{"formula": "RhNiAl2", "sg": "P4/mmm", "xc": "LDA", "remark": "doubtful: it includes the strain energy of another functional's geometry", "formation energy [eV/atom]": -0.87}
{"formula": "cesium lead bromide", "sg": "No. 140", "case": "(100) facet, 8.3 Å film", "xc": "LDA", "electron affinity [eV]": 4.00}
{"formula": "GeBi2Te4", "sg": "R3m", "experiment": "GeBi2Te4 (R-3m): band gap = 0.18 eV", "xc": "HSE06", "remark": "doubtful: the step to a band edge, which was taken from another method's bands, may not hold here", "calculated band gap [eV]": 0.44}
{"formula": "zinc-blende FeN", "sg": "F-43m", "case": "(110) surface, 10.5 Å film", "xc": "PBE", "density of states within about 0.2 eV of the Fermi level [states/eV per atom]": 0.695}
{"formula": "BaSrScTaO6", "sg": "No. 216", "xc": "LDA", "elastic Debye temperature [K]": 563.5}
{"formula": "ordered HgSe0.5Te0.5", "sg": "No. 160", "case": "Al_Hg center (next to 1 Se and 3 Te), 1 in 14", "xc": "PBEsol", "calculated gap between filled and empty levels [eV]": 0.000}
{"formula": "ordered In0.5Ga0.5Se", "sg": "No. 160", "case": "2D form, 1 layer", "xc": "PBE+D3(BJ)", "remark": "doubtful", "electron affinity [eV]": 4.24}
{"formula": "Si", "sg": "Ia-3", "case": "(001) surface, 10.0 Å film, hydrogen-capped", "xc": "HSE03", "electron affinity [eV]": 3.73}
{"formula": "Pd3P2S8", "sg": "P-3m1", "case": "sheet, 2 layers", "xc": "r²SCAN+D3(BJ)", "cleavage energy [J/m2]": 0.43}
{"formula": "TaCuS2", "sg": "No. 186", "case": "Hf_Ta center, 1 in 8", "xc": "PBE", "lattice constant a [Å]": 3.407, "lattice constant c [Å]": 13.24, "mean distance from the doped site to its 6 nearest neighbours [Å]": 2.540, "change in volume per atom [%]": 1.083}
{"formula": "lithium gallium selenide", "sg": "No. 160", "case": "(11-20) facet, 10.1 Å film", "xc": "PBE", "mean distance to the nearest neighbour [Å]": 2.391, "distance between the film's outermost nuclei [Å]": 9.126, "shortest distance between two atoms [Å]": 2.282}
{"formula": "orthorhombic platinum silicide", "case": "V_Pt⁰ center, 32-atom cell", "xc": "PBEsol", "density of states within about 0.4 eV of the Fermi level [states/eV per atom]": 0.255}
{"formula": "Mg2SnO4", "sg": "Pbam", "case": "(100) surface, 13.0 Å film", "xc": "HSE06", "electron affinity [eV]": 4.41}
{"formula": "GeSi2N4", "sg": "P21/m", "case": "(010) surface, 6.0 Å film", "xc": "PBE", "electron affinity [eV]": 4.61}
{"formula": "W3MoSe4Te4", "sg": "No. 6", "case": "V_Te⁰ center (site 1 of 4), 24-atom cell", "xc": "rVV10", "calculated gap between filled and empty levels [eV]": 0.000}
{"formula": "AlIn2N3", "sg": "No. 36", "xc": "PBEsol", "mean distance from In to its 4 nearest neighbours [Å]": 2.160}
{"formula": "ordered Sn0.5Si0.5O2", "sg": "No. 5", "xc": "PBEsol", "electron effective mass [m_e]": 0.63}
{"formula": "rutile vanadium dioxide", "case": "(001) facet, 4.2 Å film", "xc": "PBEsol", "surface energy [J/m2]": 1.65}
{"formula": "TiSiC2", "sg": "P3m1", "xc": "SCAN", "remark": "doubtful: it includes the strain energy of another functional's geometry", "formation energy [eV/atom]": -0.23}
{"formula": "CaInAl2As", "sg": "No. 156", "case": "(11-20) facet, 4.4 Å film", "xc": "PET-OMat-S (machine-learned potential)", "surface energy [J/m2]": 0.48}
{"formula": "Hf5C2N3", "sg": "No. 166", "case": "(100) facet, 11.1 Å film", "xc": "PBE", "calculated band gap [eV]": 0.00}
{"formula": "AuCu2AsSe2S2", "sg": "No. 35", "xc": "PBE", "density of states within about 0.4 eV of the Fermi level [states/eV per atom]": 0.547, "energy of mixing from AuCu2AsS4 and AuCu2AsSe4 in the P-42m structure [meV/atom]": 3.951}
{"formula": "TiPt8", "sg": "No. 139", "case": "(001) facet, 7.9 Å film", "xc": "rev-vdW-DF2", "work function [eV]": 5.43}
{"formula": "CdSnTe3", "sg": "R3m", "case": "(11-20) surface, 8.8 Å film", "xc": "PBE", "surface energy [J/m2]": -0.01}
{"formula": "In3Ga5Al2Sb10", "sg": "No. 6", "xc": "r²SCAN+D3(BJ)", "remark": "doubtful: the gap is so narrow that the bands may be inverted", "electron effective mass [m_e]": 0.03}
{"formula": "Pt6CoIrSi8", "sg": "No. 8", "xc": "PET-OMat-S (machine-learned potential)", "shear modulus (Hill average) [GPa]": 78.81, "Young's modulus (Hill average) [GPa]": 206.8, "highest zone-centre vibration of the computed cell [cm⁻¹]": 441.3, "energy of mixing from Pt3IrSi4 and Pt3CoSi4 in the Cm structure [meV/atom]": 3.635, "Poisson's ratio (Hill average)": 0.312, "longitudinal speed of sound in a polycrystal [km/s]": 4.992}
{"formula": "Cd3SSe2", "sg": "No. 164", "case": "In_Cd center (next to 6 Se), 1 in 12", "xc": "PBEsol", "density of states within about 0.4 eV of the Fermi level [states/eV per atom]": 0.090}
{"formula": "beta-cesium chromium trichloride", "xc": "PBEsol", "remark": "not the ground state", "lattice constant a [Å]": 12.42, "lattice constant b [Å]": 7.118, "lattice constant c [Å]": 6.131, "density [g/cm³]": 3.571, "mean distance to the nearest neighbour [Å]": 2.612, "β of the conventional cell [°]": 91.05}
{"formula": "ordered Ga0.5Al0.5Sb", "sg": "No. 160", "case": "Ti_Al center, 1 in 7", "xc": "PBE+U", "net spin moment of the cell [μB]": 1.001, "largest spin moment on one atom [μB]": 0.818}
{"formula": "zinc-blende ZnTe", "case": "(110) facet, 4.4 Å film", "experiment": "surface energy = 0.56 J/m² ((110) face, fracture energy, fracture experiments)", "xc": "PBE", "surface energy [J/m2]": 0.19}
{"formula": "epsilon-TiH2", "sg": "I4/mmm", "case": "(101) surface, 10.1 Å film", "xc": "PBEsol", "surface energy [J/m2]": 1.53}
{"formula": "orthorhombic tridymite (SiO2)", "sg": "C2221", "case": "(110) surface, 4.4 Å film", "experiment": "SiO2 (amorphous): electron affinity = 0.9 eV (298 K)", "xc": "LDA", "electron affinity [eV]": 3.39}